* orthorhombic Ge₃Pd₃TaTi₂ (space group #38): BEEF-vdW formation energy from the elements -0.51 eV atom⁻¹
* trigonal Ge₇SiSn₄ (space group #156): PBEsol formation energy from the elements 0.10 eV atom⁻¹
* rhombohedral Br₆CdPb (space group #148): BEEF-vdW formation energy from the elements -0.73 eV atom⁻¹
* NaBeAs (space group P4/nmm): PET-OMat-S (machine-learned potential) formation energy from the elements -0.38 eV atom⁻¹
* monoclinic Ge₃MoSiW (space group #8): r2SCAN formation energy from the elements -0.07 eV atom⁻¹
* monoclinic CoMg₃Ni₂Pt₆ (space group #12): LDA (remark: doubtful: it includes the strain energy of another functional's geometry) formation energy from the elements -0.44 eV atom⁻¹
* rhombohedral Ba₃O₄Zn (space group #167): MACE-MPA-0 (machine-learned potential) formation energy from the elements -2.36 eV atom⁻¹
* rhombohedral As₃NaZn₄ (space group #166): PBEsol formation energy from the elements -0.21 eV atom⁻¹
* SnSiS2Te2 (space group P21): rVV10 formation energy from the elements -0.28 eV atom⁻¹
* tetragonal Ag₄Mg₂Sr (space group #139): vdW-DF2 formation energy from the elements -0.34 eV atom⁻¹
* trigonal HgMgS₄Zn₂ (space group #156): AM05 formation energy from the elements -0.71 eV atom⁻¹
* tetragonal RuTa₅ (space group #123): HSE06 (remark: doubtful: it includes the strain energy of another functional's geometry) formation energy from the elements -0.27 eV atom⁻¹
* tetragonal Ag₂Au₂Ca (space group #139): r2SCAN formation energy from the elements -0.40 eV atom⁻¹
* RuNiCu4 (space group P4/mmm): PBEsol formation energy from the elements 0.13 eV atom⁻¹
* trigonal AlIn₂Sb₃ (space group #156): SG4 formation energy from the elements 0.00 eV atom⁻¹
* SrPbCu2As2 (space group P-3m1): r2SCAN formation energy from the elements -0.50 eV atom⁻¹
* orthorhombic GeNb₅ (space group #65): OFR2 (remark: doubtful: it includes the strain energy of another functional's geometry) formation energy from the elements -0.17 eV atom⁻¹
* cubic CrNi₅ (space group #216): SevenNet-0 (machine-learned potential) (remark: not the ground state) formation energy from the elements 0.16 eV atom⁻¹
* cubic Au₂CdCe (space group #225): PET-OMat-S (machine-learned potential) formation energy from the elements -0.60 eV atom⁻¹
* trigonal Al₂GaN₂P (space group #156): LDA formation energy from the elements -0.73 eV atom⁻¹
* cubic AgMgPd₂ (space group #225): r2SCAN formation energy from the elements -0.44 eV atom⁻¹
* tetragonal AlReSn (space group #107): RPA@r2SCAN formation energy from the elements -0.09 eV atom⁻¹
* Ca2GeSi (space group Amm2): PET-MAD-S 1.6 (machine-learned potential) formation energy from the elements -0.68 eV atom⁻¹
* BaSrAlTaO6 (space group F-43m): r2SCAN formation energy from the elements -3.37 eV atom⁻¹
* Mn3Ir (space group Pm-3m): optB86b-vdW formation energy from the elements -0.09 eV atom⁻¹
* rhombohedral AuLa₂Pt (space group #160): PET-MAD-S 1.6 (machine-learned potential) formation energy from the elements -1.02 eV atom⁻¹
* rhombohedral Cu₄Ru (space group #166): HSE06 formation energy from the elements 0.15 eV atom⁻¹
* monoclinic Be₂BiSb₃Si₂ (space group #5): PET-OMAD-S (machine-learned potential) formation energy from the elements 0.15 eV atom⁻¹
* cubic AgAuBaCa (space group #216): r2SCAN formation energy from the elements -0.46 eV atom⁻¹
* monoclinic Cu₂S₃SeSnZn (space group #8): MACE-MPA-0 (machine-learned potential) formation energy from the elements -0.45 eV atom⁻¹
* tetragonal Ag₂Au₂SbSn (space group #99): LDA formation energy from the elements -0.07 eV atom⁻¹
* Au3NbTe4 (space group P-43m): TM formation energy from the elements -0.17 eV atom⁻¹